{"compound": "Al(CH3)2ClI* → Al(CH3)2I* + Cl* on Al/Sc-terminated Al3Sc(111)", "method": "rev-vdW-DF2", "Al-Cl separation at the saddle point for the dissociating bond [angstrom]": 2.60, "imaginary frequency of the transition state (magnitude, rigid slab) [cm^-1]": 51, "net Bader charge of the adsorbate at the transition state [e]": -0.83, "change in forward activation energy on including zero-point energy [eV]": -0.01}
{"compound": "surface reaction Al(CH3)Cl2_ads → Al(CH3)Cl_ads + Cl_ads on single-crystal Co(0001)", "method": "rev-vdW-DF2", "remark": "an earlier saddle may be higher; a reactant or product has no intact minimum; further bonds break past the saddle", "Al-Cl separation at the saddle point for the dissociating bond [angstrom]": 3.07, "imaginary frequency of the transition state (magnitude, rigid slab) [cm^-1]": 28, "net Bader charge of the adsorbate at the transition state [e]": 0.00}
{"compound": "bond scission of adsorbed AlCl3 that gives AlCl2* and Cl* on molybdenum (111)", "method": "rev-vdW-DF2", "remark": "it probably has a faster way to split", "Al-Cl separation at the saddle point for the dissociating bond [angstrom]": 2.57, "imaginary frequency of the transition state (magnitude, rigid slab) [cm^-1]": 39, "net Bader charge of the adsorbate at the transition state [e]": -0.71, "change in forward activation energy on including zero-point energy [eV]": -0.01}
{"compound": "*Al(N(CH3)2)2Cl → *Al(N(CH3)2)2 + *Cl on RhAl(110) (Al/Rh termination)", "method": "rev-vdW-DF2", "Al-Cl separation at the saddle point for the dissociating bond [angstrom]": 2.71, "imaginary frequency of the transition state (magnitude, rigid slab) [cm^-1]": 71, "net Bader charge of the adsorbate at the transition state [e]": -0.19, "change in forward activation energy on including zero-point energy [eV]": -0.06}
{"compound": "AlH(CH3)2Cl* → AlH(CH3)2* + Cl* on the Al-terminated Al3Ta(110) surface", "method": "rev-vdW-DF2", "Al-Cl separation at the saddle point for the dissociating bond [angstrom]": 2.72, "imaginary frequency of the transition state (magnitude, rigid slab) [cm^-1]": 62, "net Bader charge of the adsorbate at the transition state [e]": -1.13, "change in forward activation energy on including zero-point energy [eV]": -0.02}
{"compound": "AlCl3* → AlCl2* + Cl* on the Al-terminated Al3Ti(110) surface", "method": "rev-vdW-DF2", "Al-Cl separation at the saddle point for the dissociating bond [angstrom]": 3.10, "imaginary frequency of the transition state (magnitude, rigid slab) [cm^-1]": 72, "net Bader charge of the adsorbate at the transition state [e]": -1.46, "change in forward activation energy on including zero-point energy [eV]": -0.01}
{"compound": "the reaction Al(CH3)Cl2* → Al(CH3)Cl* + Cl* on Al-terminated RuAl(100)", "method": "rev-vdW-DF2", "Al-Cl separation at the saddle point for the dissociating bond [angstrom]": 3.89, "imaginary frequency of the transition state (magnitude, rigid slab) [cm^-1]": 14, "net Bader charge of the adsorbate at the transition state [e]": -0.50, "change in forward activation energy on including zero-point energy [eV]": -0.02}
{"compound": "the reaction Al(acac)Cl* → Al(acac)* + Cl* on Al-terminated θ-CuAl2(001)", "system": "acac: acetylacetonate", "method": "rev-vdW-DF2", "Al-Cl separation at the saddle point for the dissociating bond [angstrom]": 2.98, "imaginary frequency of the transition state (magnitude, rigid slab) [cm^-1]": 61, "net Bader charge of the adsorbate at the transition state [e]": -2.27, "change in forward activation energy on including zero-point energy [eV]": -0.04}
{"compound": "Al(C2H5)Cl2* → Al(C2H5)Cl* + Cl* on Al/Ni-terminated NiAl(110)", "method": "rev-vdW-DF2", "remark": "the saddle has no imaginary mode on a rigid slab", "Al-Cl separation at the saddle point for the dissociating bond [angstrom]": 3.54, "net Bader charge of the adsorbate at the transition state [e]": -0.37, "change in forward activation energy on including zero-point energy [eV]": -0.01}
{"compound": "Al(C2H5)Cl* → Al(C2H5)* + Cl* on Al/Ir-terminated IrAl(110)", "method": "rev-vdW-DF2", "Al-Cl separation at the saddle point for the dissociating bond [angstrom]": 2.68, "imaginary frequency of the transition state (magnitude, rigid slab) [cm^-1]": 84, "net Bader charge of the adsorbate at the transition state [e]": 0.58, "change in forward activation energy on including zero-point energy [eV]": -0.01}
{"compound": "surface reaction Al(CH3)Cl_ads → Al(CH3)_ads + Cl_ads on single-crystal Cu(111)", "method": "rev-vdW-DF2", "remark": "the saddle has no imaginary mode on a rigid slab", "Al-Cl separation at the saddle point for the dissociating bond [angstrom]": 3.06, "net Bader charge of the adsorbate at the transition state [e]": 0.44, "change in forward activation energy on including zero-point energy [eV]": -0.01}
{"compound": "the reaction Al(acac)Cl2* → Al(acac)Cl* + Cl* on Al/Co-terminated CoAl(110)", "system": "acac: acetylacetonate", "method": "rev-vdW-DF2", "remark": "the saddle has no imaginary mode on a rigid slab", "Al-Cl separation at the saddle point for the dissociating bond [angstrom]": 2.83, "net Bader charge of the adsorbate at the transition state [e]": -1.47, "change in forward activation energy on including zero-point energy [eV]": -0.01}
{"compound": "the reaction Al(CH3)2ClF* → Al(CH3)2F* + Cl* on Al-terminated γ-TiAl(110)", "method": "rev-vdW-DF2", "Al-Cl separation at the saddle point for the dissociating bond [angstrom]": 2.64, "imaginary frequency of the transition state (magnitude, rigid slab) [cm^-1]": 59, "net Bader charge of the adsorbate at the transition state [e]": -1.09, "change in forward activation energy on including zero-point energy [eV]": -0.01}
{"compound": "surface reaction AlCl2_ads → AlCl_ads + Cl_ads on single-crystal Ru(0001)", "method": "rev-vdW-DF2", "Al-Cl separation at the saddle point for the dissociating bond [angstrom]": 2.49, "imaginary frequency of the transition state (magnitude, rigid slab) [cm^-1]": 67, "net Bader charge of the adsorbate at the transition state [e]": 0.47, "change in forward activation energy on including zero-point energy [eV]": -0.01}
{"compound": "step AlCl(ad) + H(ad) → HCl(ad) + Al(ad) on the Rh (111) facet", "method": "rev-vdW-DF2", "Al-Cl separation at the saddle point for the dissociating bond [angstrom]": 3.93, "Cl-H separation at the saddle point for the nascent bond [angstrom]": 1.39, "imaginary frequency of the transition state (magnitude, rigid slab) [cm^-1]": 77, "net Bader charge of the adsorbate at the transition state [e]": 1.09, "change in forward activation energy on including zero-point energy [eV]": -0.06}
{"compound": "elementary step *AlCl → *Al + *Cl on Ir(111)", "method": "rev-vdW-DF2", "Al-Cl separation at the saddle point for the dissociating bond [angstrom]": 3.71, "imaginary frequency of the transition state (magnitude, rigid slab) [cm^-1]": 53, "net Bader charge of the adsorbate at the transition state [e]": 0.96, "change in forward activation energy on including zero-point energy [eV]": -0.01}
{"compound": "surface reaction AlCl2_ads → AlCl_ads + Cl_ads on single-crystal Ni(111)", "method": "rev-vdW-DF2", "Al-Cl separation at the saddle point for the dissociating bond [angstrom]": 2.40, "imaginary frequency of the transition state (magnitude, rigid slab) [cm^-1]": 39, "net Bader charge of the adsorbate at the transition state [e]": 0.50, "change in forward activation energy on including zero-point energy [eV]": -0.01}